DFT results

## monoclinic Mo₂WRu₃Ni₆ in C2/m, no. 12, -3.6% biaxial strain in the (001) plane, other dimensions held
HISS results
calculated E_gap: 0.00 eV

## orthorhombic MgCd₅Te₆ in C222, no. 21, +4.5% shear strain between [010] and [001]
r2SCAN meta-GGA results
calculated E_gap: 1.32 eV

## tetragonal GaAl₂BN₄ in I4̄2m, no. 121
r2SCANh results
calculated E_gap: 4.36 eV

## tetragonal Li₃BrI₂ in I4/mmm, no. 139
AM05 results
calculated E_gap: 4.24 eV